{"compound": "Ba2Sc2O5", "space_group": "Pbam", "method": "fully quasi-harmonic phonons in HSE06 (with r2SCAN's k-mesh correction)", "full-QHA orientation-averaged linear expansion coefficient α_L at 300 K with the HSE06 hybrid functional [ppm/°C]": 11.8}
{"compound": "TlI2", "space_group": "P21/c", "system": "(001) facet", "method": "r2SCAN+rVV10", "surface formation energy [J m-2]": 0.18}
{"compound": "CsBiO3", "space_group": "P63/mmc", "method": "DFT-HSE06", "theoretical minimum direct band gap [eV]": 2.82}
{"compound": "Ta5As4", "space_group": "I4/m", "system": "(110) facet", "method": "DFT-r2SCAN", "surface formation energy [J m-2]": 1.04}